Computed values

When the decomposition of surface-bound CHCC to surface-bound CH and C2 on silicon-terminated TaSi2(10-12) is calculated with optB88-vdW//rev-vdW-DF2 (remark: the same calculation in rev-vdW-DF2 missed its lab check; the surface itself rearranges), the Ea from the adsorbed reactant is 1.46 eV.
We ran transition-state theory on optB88-vdW//r²SCAN+rVV10 on the reaction OH* + PhPO3H2 → C6H6O3P* + H2O (PhPO3H2 = phenylphosphonic acid) on a-Al2O3 (7.2 OH/nm²) (1.11 nm² cell, gas at 10 Pa) (remark: r2SCAN+rVV10 missed its lab check on sticking probabilities; includes a surface proton's move; one patch of a glass that a learned potential made; the slab has a lower form; with estimated vibrations) and found that its Arrhenius activation energy referenced to the adsorbed state at 250 °C is 0.55 eV and its log10 k_fwd (k_fwd in s⁻¹, adsorbed reactant) at 250 °C is 8.9.